DFT results

reaction IrCl(CO)3(g) + 3/2 SiH2Cl2(g) → IrSi(s) + 1/2 SiCl2(g) + 3 CO(g) + 3 HCl(g) by optB88-vdW//rev-vdW-DF2 (remark: this method missed its lab check, putting depositions too far uphill) => reaction energy (electronic) 2.92 eV, Gibbs reaction energy at 200 °C, all gases at 1 bar each 0.17 eV, Gibbs reaction energy at 300 °C, all gases at 1 bar each -0.35 eV, Gibbs reaction energy at 400 °C, all gases at 1 bar each -0.87 eV